Ca6BiSbN2 (Fm-3m)
functional: DFT-LDA
remark: doubtful: the gap is so narrow that the bands may be inverted
electron effective mass: 0.09 m_e

MoN2Ta (P-6)
functional: MACE-MPA-0 (machine-learned potential)
elastic constant C44: 85.28 GPa

Br2CdCl2Hg (P21/m), uniaxial [010] strain of +0.8%
functional: vdW-DF2
electron effective mass: 0.33 m_e

PtTl4 (Im-3m), under an applied pressure of 3 GPa
functional: r2SCAN meta-GGA
density of states within about 0.2 eV of the Fermi level: 0.568 states/eV per atom